formula & symmetry & functional & remark & net magnetic moment μ [μB/atom] \\
\hline
Hg$_{7}$In$_{5}$ & C2/m & DFT (r2SCAN) & - & 0.00 \\
Ce$_{2}$GdSi$_{2}$ & P4/mbm & DFT (r2SCAN) & the magnetic order is undecided & 2.04 \\
LiLa2IrO6 & P21/c & DFT (r2SCAN) & the magnetic order is undecided & 0.20 \\
Co$_{3}$Ga$_{4}$ & R$\bar{3}$m & DFT (r2SCAN) & - & 0.00 \\
Ba$_{5}$Mo$_{4}$O$_{18}$Pb & C2 & hybrid DFT (HSE06) & - & 0.00 \\
ordered W$_{0.75}$Mo$_{0.25}$ & Fm$\bar{3}$m & r2SCAN+rVV10 & - & 0.00 \\
YbMg2Bi2 & P-3m1 & r2SCAN+rVV10 & - & 0.00 \\
CuErPt$_{2}$ & P4/mmm & DFT (r2SCAN) & 4f moments left out & 0.00 \\
InIr$_{2}$O$_{6}$ & P2$_{1}$/m & DFT (r2SCAN) & - & 0.00 \\
O$_{48}$RuSi$_{16}$W$_{7}$ & C2 & r2SCAN+U & the magnetic order is undecided & 0.17 \\
HfO$_{6}$V$_{2}$ & Pbcn & HSEsol & the magnetic order is undecided & 0.22 \\
HfP$_{2}$S$_{6}$ & Fdd2 & DFT (r2SCAN) & - & 0.00 \\
Ag$_{2}$Pd$_{6}$S & Fm$\bar{3}$m & DFT (r2SCAN) & - & 0.00 \\
OSb$_{2}$Se$_{2}$ & P4/nmm & r2SCAN+rVV10 & - & 0.00 \\
Al$_{3}$Ge$_{3}$La & R$\bar{3}$ & DFT (r2SCAN) & - & 0.00 \\
Be$_{26}$FeSe$_{27}$ & F$\bar{4}$3m & DFT (r2SCAN) & the magnetic order is undecided & 0.07 \\
Bi$_{3}$LaTi & Pbcm & r2SCAN+rVV10 & - & 0.00 \\
GaNiSc & C2/m & DFT (r2SCAN) & - & 0.00 \\
Ba3Ca2Au3 & Cmcm & DFT (r2SCAN) & - & 0.00 \\
CdCrO4 & Cmcm & DFT (r2SCAN) & - & 0.00 \\
Cu$_{8}$MoS$_{8}$Se$_{4}$Sn$_{3}$ & Cm & r2SCANh & - & 0.00 \\
Cd$_{12}$PbS$_{16}$Zn$_{3}$ & I$\bar{4}$3m & r2SCANh & - & 0.00 \\
AsNdTe & Pnma & r2SCANh & 4f moments left out & 0.00 \\
Ba2BiInO6 & Fm-3m & DFT (r2SCAN) & - & 0.00 \\
Ca$_{2}$Cl$_{5}$Na & Cmcm & r2SCAN+rVV10 & - & 0.00 \\
tetragonal MgO$_{6}$Sr$_{2}$W & - & hybrid DFT (HSE06) & - & 0.00 \\
Mn$_{2}$O$_{5}$Sr$_{2}$ & Pbam & r2SCAN+rVV10 & - & 0.00 \\
AgRbS$_{3}$Zr & P2$_{1}$/m & DFT (r2SCAN) & - & 0.00 \\
KLiO$_{3}$Ti & C2/c & DFT (r2SCAN) & - & 0.00 \\
Ni$_{3}$Pt$_{4}$ & I4/mmm & DFT (r2SCAN) & - & 0.61 \\
LiGa(BO$_{3}$)(OH)·H$_{2}$O & Cc & r2SCAN+rVV10 & - & 0.00 \\
O$_{5}$Y$_{2}$Zr & Cmc2$_{1}$ & DFT (r2SCAN) & - & 0.00 \\